Simulation summary

COF2 leaving F(H3SiO)2Si-OCF3 by MP2 (Psi4, basis: jun-cc-pV(Q+d)Z) -> energy of products relative to reactants -0.180 eV
In_Ge at film site 11 of the a-Ti0.50(Si,Ge)0.50/Si0.5Ge0.5 contact (wide sample 4, neighbors: 4 Ti, 2 Ge, 1 Si) by HSE06 (VASP, unrelaxed, spin orbit: False) -> E_seg (bulk → site) -0.94 eV, change in n-type Schottky barrier height 0.011 eV
F hopping along Si³⁺-O-Si⁴⁺ at a Si(111)/SiO2 interface, model B (across 22: Si-O-Si 137°) at -2.4% strain with charge -1 by HSE06 (CP2K, on relaxed structures, arrangements: 3) -> ΔE_f referenced to the atom in the Si crystal and the host at the same charge q -2.31 eV
substitutional gallium impurity at the Si0.5Ge0.5/amorphous Ti0.33(Si,Ge)0.67 junction (sample 2, atomic plane 1, germanium site 3, adjacent to 1 titanium, 2 germanium and 1 silicon atoms) by DFT-r2SCAN -> volume increase due to the dopant -2.48 Å^3, energy change remaining after removal of the dopant -0.00082 eV, magnitude of the residual volume change after removing the dopant 0.11 Å^3
reaction between F(HO)2Si-OSiH3 and two molecules of HF by ωB97M-V (PySCF, basis: jul-cc-pV(Q+d)Z) -> energy of products relative to reactants -0.150 eV
O/Pt(1 ML)/Au/Ag(111) (ε = +0.5%) by the mean of r²SCAN and BEEF-vdW -> O chemisorption energy at 1/4 ML -1.58 eV, energy of surface–subsurface layer interchange in the presence of chemisorbed O 0.39 eV per atom
iridium (111) surface with adsorbed O atoms by the mean of r²SCAN and BEEF-vdW -> O chemisorption energy at 1/4 ML -1.59 eV, differential adsorption energy of oxygen on going from 1/4 to 1/2 monolayer -1.30 eV, adsorption energy of oxygen on increasing the coverage from 1/2 to 1 ML -0.33 eV, work function change at 1/4 ML 0.24 eV, ν(O–surface) at 1/4 ML coverage 487 1/cm, energy of surface–subsurface layer interchange in the presence of chemisorbed O 0.00 eV per atom
H3Si–NH2 bond insertion by AlH by CCSD(T) (Psi4, basis: cc-pV(T+d)Z) -> ΔE_rxn -164.44 kJ mol⁻¹
Ga hopping along Si³⁺-O-Si⁴⁺ in amorphous SiO2 with an oxygen vacancy (across 1: Si-O-Si 115°) by DFT-HSE06 -> formation energy E_f relative to the atom in bulk crystalline Si 2.09 eV, energy difference for the hop (final minus initial) 0.180 eV, E_m 0.57 eV
a Σ19(116) grain boundary in Mo with S in hole 1 by DFT-r2SCAN -> excess volume 0.612 Å, specific resistance γ_R 1.172 fΩ m²
Ga_Si defect at film site 13 of Si/a-Ti0.50Si0.50 interface sample 8 (coordination environment: 6 Ti, 1 Si) by HSE06 + spin-orbit coupling -> E_seg (bulk → site) -0.89 eV, change in n-type Schottky barrier height 0.05 eV
the insertion of Al(NH2) into H3Si-SiH3 by MP2 (PySCF, basis: jun-cc-pV(Q+d)Z) -> singlet–triplet gap of the inserting species 229.58 kJ mol⁻¹